First-principles data

When ordered Al$_{1.5}$Ga$_{1.5}$N$_{2}$As (Amm2) (at 20 GPa) is calculated with DFT (PBEsol), the longest As–neighbour distance in the first coordination sphere is 2.394 Å and the relative volume variation is -14.76 %.

We ran DFT (PBE) on Al7P3As4 (C2) (-2% biaxial strain in the (001) plane) and found that its longest As–neighbour distance in the first coordination sphere is 2.462 Å and its strain perpendicular to the (001) plane is 1.562 %.